Calculations on Bi_Ta in melt-quenched amorphous Ta2O5 with HSE06 (remark: this method missed its lab check; a learned potential made the glass) yield a 1σ site-to-site variation in the vertical trap level above EV, charge state change -1 to 0 of 0.22 eV.